First-principles data

formula  space group  theory  result
Ba2Sr5  #15  r²SCAN  Sr–Sr nearest-neighbor distance 4.27 Å; closest Ba–Sr contact distance 4.35 Å
Fe4AgAl5  #123  r²SCAN  closest Fe–Al contact distance 2.48 Å; closest Ag–Al contact distance 2.79 Å
C16H18FN  #5  r2SCAN+rVV10  closest C–H contact distance 1.08 Å; closest C–N contact distance 1.29 Å; C–C nearest-neighbor distance 1.35 Å; closest C–F contact distance 1.35 Å
Na2LiRhCl6  R3  r²SCAN  closest Rh–Cl contact distance 2.37 Å; closest Li–Cl contact distance 2.52 Å; closest Na–Cl contact distance 2.70 Å
Na2Ca3PuS6  #12  r²SCAN  closest Pu–S contact distance 2.71 Å; closest Ca–S contact distance 2.79 Å; closest Na–S contact distance 2.88 Å
Na2LiNpI6  R3  r2SCAN+U  closest Li–I contact distance 2.98 Å; closest Np–I contact distance 3.12 Å; closest Na–I contact distance 3.15 Å
HfNi2Pt  #123  r²SCAN  closest Hf–Ni contact distance 2.68 Å; closest Ni–Pt contact distance 2.68 Å
K5AtO6  #12  r²SCAN  closest At–O contact distance 2.02 Å; closest K–O contact distance 2.64 Å
BaSrCu3AmO7  #25  r2SCAN+U  closest Cu–O contact distance 1.85 Å; closest Am–O contact distance 2.37 Å; closest Sr–O contact distance 2.69 Å; closest Ba–O contact distance 2.73 Å
Ni3PtSi2  P4mm  r²SCAN  closest Ni–Si contact distance 2.26 Å; closest Pt–Si contact distance 2.30 Å
Gd3ReO8  P21/c  r²SCAN  closest Re–O contact distance 1.80 Å; closest Gd–O contact distance 2.21 Å
BaMg2ZnGa  #107  r²SCAN  closest Zn–Ga contact distance 2.54 Å; closest Mg–Ga contact distance 2.82 Å; closest Ba–Zn contact distance 3.59 Å
ScNi2In2  #164  r²SCAN  closest Ni–In contact distance 2.58 Å; closest Sc–Ni contact distance 2.65 Å
CrMnNi14  #123  r²SCAN  Ni–Ni nearest-neighbor distance 2.45 Å; closest Cr–Ni contact distance 2.48 Å; closest Mn–Ni contact distance 2.48 Å
PmTb2In3Te6  #12  r2SCAN+rVV10  closest Tb–Te contact distance 3.09 Å; closest Pm–Te contact distance 3.14 Å; closest In–Te contact distance 3.35 Å
Tl3TiOF5  #1  r²SCAN  closest Ti–O contact distance 1.73 Å; closest Ti–F contact distance 1.91 Å; closest Tl–F contact distance 2.59 Å; closest Tl–O contact distance 2.65 Å
Sc3IrPd2  P4/mmm  r²SCAN  closest Sc–Ir contact distance 2.80 Å; closest Sc–Pd contact distance 2.84 Å
Rb2SnTe2S  #2  r2SCAN+rVV10  closest Sn–S contact distance 2.48 Å; closest Sn–Te contact distance 2.68 Å; closest Rb–S contact distance 3.49 Å
NbMnPd6  #123  r²SCAN  closest Nb–Pd contact distance 2.75 Å; Pd–Pd nearest-neighbor distance 2.75 Å; closest Mn–Pd contact distance 2.78 Å
NaCuRhF6  #102  r2SCAN+U  closest Cu–F contact distance 1.95 Å; closest Rh–F contact distance 1.96 Å; closest Na–F contact distance 2.15 Å
NbMnRuSn  F-43m  r²SCAN  closest Mn–Sn contact distance 2.76 Å; closest Nb–Mn contact distance 2.76 Å; closest Nb–Ru contact distance 2.76 Å
MgPd5Pt2  #55  r²SCAN  closest Mg–Pd contact distance 2.73 Å; closest Pd–Pt contact distance 2.75 Å
Nb4VMo  #164  r²SCAN  closest Nb–V contact distance 2.77 Å; closest Nb–Mo contact distance 2.78 Å
La3Au2Sn4  #12  r²SCAN  closest Au–Sn contact distance 2.70 Å; closest La–Au contact distance 3.21 Å; closest La–Sn contact distance 3.29 Å
CaIrSb2  P4/nmm  r²SCAN  closest Ir–Sb contact distance 2.64 Å; Sb–Sb nearest-neighbor distance 3.05 Å; closest Ca–Sb contact distance 3.23 Å
TaNbNi4Ir2  #38  r²SCAN  closest Ni–Ir contact distance 2.57 Å; Ni–Ni nearest-neighbor distance 2.59 Å; closest Nb–Ni contact distance 2.60 Å; closest Ta–Ir contact distance 2.62 Å
NiTcF6  #148  r2SCAN+U  closest Tc–F contact distance 1.94 Å; closest Ni–F contact distance 2.00 Å
Pt2Cu3Zn  P21/m  r²SCAN  closest Pt–Cu contact distance 2.58 Å; Cu–Cu nearest-neighbor distance 2.60 Å; closest Pt–Zn contact distance 2.60 Å
Ni2(SO4)3  #15  r2SCAN+U  closest S–O contact distance 1.46 Å; closest Ni–O contact distance 2.00 Å
La3Y2In  P-1  r²SCAN  La–La nearest-neighbor distance 3.03 Å; Y–Y nearest-neighbor distance 3.29 Å; closest Y–In contact distance 3.30 Å; closest La–In contact distance 3.43 Å
Ba2LaUS6  #14  r2SCAN+rVV10  closest U–S contact distance 2.60 Å; closest La–S contact distance 2.83 Å; closest Ba–S contact distance 3.14 Å
Sc2Pd2Au  C2/c  r²SCAN  Pd–Pd nearest-neighbor distance 2.67 Å; closest Sc–Au contact distance 2.77 Å